First-principles data

We ran RPBE//r²SCAN+rVV10 on an inhibitor layer of HCOOH (bound by HCOOH → CHO2* + ½ H2) on clean W(110) (1.48 nm² periodic slab model) (remark: r2SCAN+rVV10 missed its lab check on layers' densities and losses) and found that its reaction energy per added molecule (from 0 to 0.7 per nm²) is -1.31 eV, its reaction energy per added molecule (from 0.7 to 1.3 per nm²) is -1.26 eV, its reaction energy per added molecule (from 1.3 to 2 per nm²) is -0.92 eV, its reaction energy per added molecule (from 2 to 2.7 per nm²) is -1.52 eV, its reaction energy per added molecule (from 2.7 to 4 per nm²) is -1.16 eV and its reaction energy per added molecule (from 4 to 4.7 per nm²) is -1.23 eV.
We ran RPBE on HfAl (Cmcm) (remark: not checked against measurements) and found that its Schottky defect formation energy per formula unit (defects far apart) is 4.71 eV, its antisite pair formation energy (defects far apart) is 2.38 eV, its Hf Frenkel pair formation energy (defects far apart) is 6.79 eV and its Al Frenkel pair formation energy (defects far apart) is 5.05 eV.
We ran r²SCAN+rVV10//rev-vdW-DF2 on the dissociation of adsorbed SiO into adsorbed O and Si on the Ni-terminated δ-Ni2Si(100) surface (lattice parameters b < a < c) (remark: not checked against measurements; the surface itself rearranges) and found that its reaction energy (each species adsorbed separately) is 0.26 eV.
When the aqueous cleavage of the Ge-O bond of GeCl3-OGeH3 (a cluster model of GeO2) by HF2⁻ (3 further explicit waters, etchant at 1 mol/L, associative path) is calculated with B3LYP-D4/C-PCM (remark: this method missed its lab check; rough, as its top isn't a saddle), the Gibbs energy rise at 25 °C (between the two points that set ωB97M-V's barrier) is 42.0 kJ/mol.
When dicarbonyl(cyclopentadienyl)(ethyl)ruthenium adsorbed on a-TiO2 (4.1 OH/nm²) (1.46 nm² periodic slab model) is calculated with transition-state theory on optB88-vdW//r²SCAN+rVV10 (remark: not checked against measurements; one patch of a glass that a learned potential made), the Arrhenius activation energy of molecular desorption (250 °C) is 1.05 eV, the log10 of the rate constant of molecular desorption in s⁻¹ (150 °C) is 5.5, the log10 of the rate constant of molecular desorption in s⁻¹ (250 °C) is 7.9, the log10 of the rate constant of molecular desorption in s⁻¹ (350 °C) is 9.5 and the log10 of the rate constant of molecular desorption in s⁻¹ (450 °C) is 10.6.
When the reaction O-H* + MoCl5 → O-MoCl4* + HCl on amorphous HfO2 with 6.7 OH per nm² (1.19 nm² cell) is calculated with r²SCAN+rVV10 (remark: not checked against measurements; one patch of a glass that a learned potential made; other bonds change too), the reaction energy (from the separated reactants to the adsorbed products) is -2.17 eV, the reaction energy (from the separated reactants to the separated products) is -1.57 eV and the desorption energy of the gaseous product is 0.60 eV.
We ran HSE06-D3(BJ)//r²SCAN+rVV10 on the reaction H* + H* → H2(g) (recombinative desorption) at two bonded surface atoms (Ga-H and As-H) on otherwise clean GaAs(111)A-2×2 (1.66 nm² simulation cell) (remark: not checked against measurements) and found that its reaction energy (to the separated products) is -0.07 eV, its reaction energy (to the adsorbed products, before desorption) is -0.14 eV and its desorption energy of the gaseous product is 0.07 eV.
We ran r²SCAN+rVV10 on H adatom on clean Re(0001) (adsorbate density 0.95 nm^-2) and found that its net Bader charge on the adsorbate is -0.39 e, its work function change on adsorption is -0.02 eV and its magnitude of the adsorbate's Hirshfeld spin moment is 0.00 μB.
We ran PBEsol + spin-orbit coupling + Landauer transport on the fcc Ir(111) / 1 atomic plane of bcc Mo(110) / fcc Ir(111) junction (layers given from bottom to top, coincidence supercell of 15:14:15 surface cells, strain ≤ 1.4%, close-packed directions rotated by 11° then 11° from one crystal to the next, leads in twin orientation) (remark: the same calculation in r2SCAN missed its lab check on sharp joins of pure metals; an idealized interface; a layer is distorted or partly rebuilt) and found that its specific resistance is 0.865 fΩ m², its mean electron reflection probability is 60.9 % and its Landauer conductance per area is 0.7037 ×10¹⁵ S/m².
When gaseous IrO2F2⁻ (singlet, anion of: difluorodioxoiridium) is calculated with PBE0-D3(BJ)//ωB97X-D3(BJ), the electronic energy of the triplet relative to the singlet is 0.29 eV.
We ran r²SCAN+rVV10 on the reaction Si-C + HF → Si-F + H-C of one molecule with one Si-C bond in hydrogen-free a-SiOC containing 9 at.% carbon (Si42C10O64 cell) (single site chosen for low TS energy, bond length: 1.97 Å, attacked Si coordination: 2 O + 2 C, leaving C coordination: 4 Si, angles to the bond at that C: 84°, 104°, 129°) (remark: not checked against measurements; the glass is a bond-switching model) and found that its energy of the molecule beside the bond before it reacts (relative to the free gas and the empty glass) is -0.56 eV.
When a Zn atom (bonded to 4 O at 1.89 to 2.02 Å) in amorphous In-Ga-Zn oxide (In:Ga:Zn = 3:1:2) (defect-free, quenched sample 1) is calculated with HSE06 on r²SCAN geometries (remark: such values missed their lab check; a learned potential made the glass), the quadrupole coupling C_Q of ⁶⁷Zn is 18.4 MHz.
We ran HSE06 (partly with r²SCAN force constants) + T-matrix and Boltzmann transport on an O_i center in diamond (C) (N_defect = 1E+20 cm-3, zero defect charge) (remark: the same calculation in r2SCAN missed its lab check; from a small supercell, whose images affect the defect strongly) and found that its mean phonon-defect scattering rate from the force-constant change alone (4 THz) is 0.069 ns⁻¹, its mean phonon-defect scattering rate from the force-constant change alone (6 THz) is 0.56 ns⁻¹, its mean phonon-defect scattering rate from the force-constant change alone (8 THz) is 5.0 ns⁻¹, its mean phonon-defect scattering rate from the force-constant change alone (12 THz) is 75 ns⁻¹, its mean phonon-defect scattering rate from the force-constant change alone (16 THz) is 56 ns⁻¹ and its mean phonon-defect scattering rate from the force-constant change alone (24 THz) is 76 ns⁻¹.
When the transition state of the gas-phase reaction MoOF4 + cyclo[NHSiH2NHSiH2] → MoO(NHSiH2NHSiH2F)F3 (singlet path; second reactant: a molecular model of a silazane ring of two Si; surface modeled: silicon nitride) is calculated with ωB97X-D3(BJ), the Si-F distance (forming bond) is 2.32 Å and the Si-F Mayer bond order (forming bond) is 0.20.
When Y on Ga's site in β-Ga2O3 (C2/m) (octahedral Ga site, neutral, 1e20 defects/cm³) is calculated with HSE06 (partly with r²SCAN force constants) + T-matrix and Boltzmann transport (remark: the same calculation in r2SCAN missed its lab check; the longest shear waves are probably too slow), the mean phonon-defect scattering rate from the mass change alone (1 THz) is 0.0062 ns⁻¹.
We ran HSE06 (relaxed in HSE06) on oxygen vacancy (V_O) in amorphous indium gallium zinc oxide with In:Ga:Zn = 1:1:4 (sample-averaged, E_F = CBM, ½O2 reference) (remark: a learned potential made the glass; not checked against measurements) and found that its formation energy at the most stable site (charge +2) is 2.26 eV and its formation energy at the most stable site (charge 0) is 2.51 eV.